Simulation summary

compound & space group & system & method & remark & magnetic moment [μ_B/atom] \\
\hline
FeNiGe & P$\bar{6}$2m, hexagonal & - & PBEsol & - & 0.7 \\
MoIr & - & (110) slab, thickness ≈ 10 Å, indexed as {100} in the underlying cubic cell, Co substituted for the outermost Ir & vdW-DF-cx & doubtful & 0.1 \\
ScFe$_{6}$Ge$_{4}$ & R$\bar{3}$m, rhombohedral & (0001) facet, film thickness 13.1 Å & r²SCAN & not the ground state & 1.4 \\
Fe$_{2}$S$_{3}$N & Pm, monoclinic & - & HSE06 & - & 0.2 \\
MnAu$_{6}$Ag$_{2}$ & C2/m, monoclinic & - & PBEsol & - & 0.5 \\
UAsTe & P4/nmm & (100) surface, 4.1 Å film & LDA & - & 0.3 \\
Sc$_{5}$Co$_{4}$Ga & P4/mmm, tetragonal & (110) facet, film thickness 8.8 Å & HSEsol & - & 0.2 \\
FeCo$_{3}$Ge & Cmcm, orthorhombic & (001) facet, film thickness 5.9 Å & PBEsol & - & 1.4 \\
IrCo & - & (010) slab, ~8 Å thick ({0001} of the parent hexagonal lattice) & PBEsol & - & 0.7 \\
MnFeCoNi & I$\bar{4}$m2, tetragonal & (100) facet, film thickness 5.2 Å & HSE06 & - & 2.5 \\
Ti$_{2}$CrCN$_{2}$ & Immm, orthorhombic & - & PBEsol & - & 0.3 \\
CoSn & Pm$\bar{3}$m, cubic & - & LDA & - & 0.2 \\
Co$_{4}$Pt$_{3}$ & I4/mmm, tetragonal & (001) facet, film thickness 12.5 Å & PBEsol & - & 1.1 \\
HfCoNiIn & F$\bar{4}$3m, cubic & (110) facet, film thickness 4.4 Å & HSE06 & - & 0.1 \\
Co$_{3}$PtPd$_{2}$ & C2/m, monoclinic & (100) facet, film thickness 5.5 Å & PBEsol & - & 1.1 \\
Ni2TbB2C(100) slab & I4/mmm & 5.2 Å film & PBEsol & - & 1.0 \\
Fe$_{6}$PtPdNi$_{2}$ & P4mm, tetragonal & (110) facet, film thickness 7.5 Å & HSE06 & - & 2.1 \\
RhPt$_{2}$ & - & (001) slab, t ≈ 12 Å, outermost Pt atoms replaced with Ni & LDA & - & 0.3 \\
Ni$_{3}$Fe$_{2}$Pt & P1, triclinic & - & r²SCAN & - & 1.4 \\
iron monoaluminide & Imma, orthorhombic & (110) facet, film thickness 9.6 Å & LDA & - & 0.9 \\
Fe4Ge & I4/m & (110) surface, 13.1 Å film & HSE06 & - & 2.2 \\
Fe$_{3}$PtNi$_{2}$ & Pmma, orthorhombic & - & r²SCAN & - & 1.7 \\
MnGeSe$_{4}$ & P2/m, monoclinic & - & OFR2 & - & 0.5 \\
NpP & Pm-3m & - & OFR2 & - & 1.9 \\
CoNiCu2 & P-6m2 & (11-20) surface, 7.4 Å film & PBEsol & - & 0.5 \\
Tm & - & (001) film, about 8 Å thick & PBEsol & doubtful & 0.3 \\
Mn$_{2}$Rh$_{3}$Ge & P$\bar{3}$m1, trigonal & (11$\bar{2}$0) facet, film thickness 4.2 Å & r²SCAN & - & 1.6 \\
RhCo$_{2}$Ni$_{2}$Al$_{5}$ & P4/mmm, tetragonal & - & OFR2 & - & 0.1 \\
CoPdNi$_{4}$ & P3m1, trigonal & (11$\bar{2}$0) facet, film thickness 7.6 Å & PBEsol & - & 0.8 \\
SrFeCoSi$_{2}$ & - & (100) slab, t ≈ 12 Å, outermost Sr atoms replaced with Ba & PBEsol & - & 0.2 \\
HfRuCo$_{4}$ & F$\bar{4}$3m, cubic & - & PBEsol & - & 1.0 \\
CoFe$_{2}$Se$_{4}$ & C2/m, monoclinic & (010) facet, film thickness 5.2 Å & BEEF-vdW & - & 0.5 \\